Simulation summary

According to rev-vdW-DF2, the Langmuir–Hinshelwood step cyclo[CCHCHCH(O)CHCH](a) + O(a) → cyclo[CCCHCH(O)CHCH](a) + OH(a) over Ru(101̄5) has a length of the breaking C-H bond in the transition state of 1.47 Å, a length of the forming H-O bond in the transition state of 1.31 Å, an imaginary frequency of the transition state (magnitude, rigid slab) of 1637 cm^-1, a Q_ads^TS (Bader, net) of -1.88 e and a change in forward activation energy on including zero-point energy of -0.18 eV.